the reaction SiOC(CH3)(CHC(CH3)(O))* → acac* + Si* on Ru(10-15) (acac: acetylacetonate) was studied in rev-vdW-DF2 (remark: not checked against measurements), where its energy of reaction with all species adsorbed separately equals -0.20 eV.
the reaction CHCCHCHCHO* + O* → CHCCHCHCO* + OH* on the Mo(110) surface was studied in rev-vdW-DF2 (remark: not checked against measurements), where its energy of reaction with all species adsorbed separately equals 0.49 eV.